First-principles data

PBEsol (partly with r2SCAN force constants) + T-matrix and Boltzmann transport gives Br on C's site in 3C-SiC (F-43m) (charge +1, no free-carrier scattering) (remark: the same calculation in r2SCAN missed its lab check on dopants that give free carriers; the defect's scattering is probably a little low; may not be converged in the phonon mesh; from a small supercell, whose images affect the defect strongly) a lattice thermal conductivity at 300 K (1e17 defects/cm³) of 478 W/(m K), a lattice thermal conductivity at 300 K (1e18 defects/cm³) of 448 W/(m K), a lattice thermal conductivity at 300 K (1e19 defects/cm³) of 349 W/(m K) and a lattice thermal conductivity at 300 K (1e20 defects/cm³) of 184 W/(m K). HSE06 (partly with r2SCAN force constants) + T-matrix and Boltzmann transport gives an Ir substitutional on Si in β-trisilicon tetranitride (defects of charge +1 at 1×10²⁰ cm⁻³, no scattering by free electrons or holes, mean over crystal directions) (remark: the same calculation in r2SCAN missed its lab check on dopants that give free carriers; the defect's scattering is probably a little low; this method makes the pure crystal's conductivity far too high) a lattice thermal conductivity at 300 K (free paths limited by boundaries to 20 nm) of 16.5 W/(m K), a lattice thermal conductivity at 300 K (free paths limited by boundaries to 100 nm) of 27.6 W/(m K) and a lattice thermal conductivity at 300 K (free paths limited by boundaries to 1000 nm) of 36.7 W/(m K). PBEsol (partly with r2SCAN force constants) + T-matrix and Boltzmann transport predicts that Al at an interstitial site in wurtzite gallium(III) nitride (P63mc, #186) (charge state +1, free-carrier scattering neglected, directionally averaged) (remark: the same calculation in r2SCAN missed its lab check on dopants that give free carriers; the defect's scattering is probably a little low; rough, as an atom is too loosely held to be harmonic) has a lattice thermal conductivity at 300 K (1e17 defects/cm³) of 223 W/(m K), a lattice thermal conductivity at 300 K (1e18 defects/cm³) of 215 W/(m K), a lattice thermal conductivity at 300 K (1e19 defects/cm³) of 175 W/(m K), a lattice thermal conductivity at 300 K (1e20 defects/cm³) of 82.0 W/(m K) and a lattice thermal conductivity at 300 K (1e21 defects/cm³) of 26.0 W/(m K). PBEsol (partly with r2SCAN force constants) + T-matrix and Boltzmann transport predicts that Ni on Al's site in wurtzite AlN (P63mc) (charge -1, 2 unpaired electrons, no free-carrier scattering, 1e20 defects/cm³, averaged over directions) (remark: the same calculation in r2SCAN missed its lab check on dopants that give free carriers; the defect's scattering is probably a little low; leaves out scattering by the defect's spin or reorientation; from a small supercell, whose images affect the defect strongly; sensitive to a small gap between the defect's levels) has a lattice thermal conductivity at 300 K (with only the defect's force-constant change) of 145 W/(m K). HSE06 (partly with r2SCAN force constants) + T-matrix and Boltzmann transport gives Fe on In's site in bixbyite In2O3 (Ia-3) (S6-symmetric In site, charge +1, 4 unpaired electrons, no free-carrier scattering, 1e20 defects/cm³) (remark: the same calculation in r2SCAN missed its lab check on dopants that give free carriers; the defect's scattering is probably a little low; leaves out scattering by the defect's spin or reorientation; the change in the bonds probably reaches beyond the atoms calculated) a lattice thermal conductivity at 300 K (with only the defect's force-constant change) of 11.8 W/(m K). PBEsol (partly with r2SCAN force constants) + T-matrix and Boltzmann transport predicts that Ar at an interstitial site in C (carbon) (Fd-3m, #227) (electrically neutral) (remark: the same calculation in r2SCAN missed its lab check; rough, as it's largely extrapolated to long waves; from a small supercell, whose images affect the defect strongly) has a lattice thermal conductivity at 300 K (1e21 defects/cm³) of 206 W/(m K). r2SCAN + T-matrix and Boltzmann transport gives a Co substitutional on Zn in wurtzite zinc(II) oxide (P63mc, #186) (defect conc. 1E20/cm³, zero charge, 3 unpaired e⁻, directional avg.) (remark: this method missed its lab check; leaves out scattering by the defect's spin or reorientation; the change in the bonds probably reaches beyond the atoms calculated) a lattice thermal conductivity at 300 K (free paths limited by boundaries to 20 nm) of 11.0 W/(m K), a lattice thermal conductivity at 300 K (free paths limited by boundaries to 100 nm) of 22.0 W/(m K) and a lattice thermal conductivity at 300 K (free paths limited by boundaries to 1000 nm) of 36.3 W/(m K). HSE06 (partly with r2SCAN force constants) + T-matrix and Boltzmann transport gives a S substitutional on O in α-aluminium oxide (R-3c, #167) (q = +4, S relaxed off-site to a vacancy–interstitial-like geometry, no electron–phonon scattering, defect density 1e20 cm⁻³, isotropic average) (remark: the same calculation in r2SCAN missed its lab check on dopants that give free carriers) a lattice thermal conductivity at 300 K (with only the defect's mass change) of 36.3 W/(m K). r2SCAN + T-matrix and Boltzmann transport predicts that Cu at an interstitial site in α-gallia (defects of charge +1 at 1×10²⁰ cm⁻³, no scattering by free electrons or holes, mean over crystal directions) (remark: this method missed its lab check on dopants that give free carriers; the defect's scattering is probably a little low; rough, as an atom is too loosely held to be harmonic) has a lattice thermal conductivity at 300 K (free paths limited by boundaries to 20 nm) of 5.24 W/(m K), a lattice thermal conductivity at 300 K (free paths limited by boundaries to 100 nm) of 7.68 W/(m K) and a lattice thermal conductivity at 300 K (free paths limited by boundaries to 1000 nm) of 11.1 W/(m K).